DFT results

[rVV10] FeTe in Fm-3m (remark: not the ground state): density of electronic states g(E) within roughly 0.2 eV on either side of the Fermi level = 2.618 states/eV per atom, mean magnitude of the group velocity on the Fermi surface = 1.850 10⁵ m/s, DOS spin polarization near E_F = -80.33 %, largest local spin magnetic moment μ_spin = 2.744 Bohr magnetons; vs lab value: FeTe (P4/nmm): ordered moment 2.3 μB (for Fe, approximate)
[DFT-r2SCAN] BaRhCu2 in R3m: density of electronic states g(E) within roughly 0.2 eV on either side of the Fermi level = 0.455 states/eV per atom, mean magnitude of the group velocity on the Fermi surface = 5.583 10⁵ m/s, intraband plasma frequency ω_p (isotropic average) = 4.301 eV, ab-plane unscreened plasma frequency = 5.004 eV, ħω_p,c = 2.327 eV, ρ × λ (directional average) = 15.79 10⁻¹⁶ Ω m²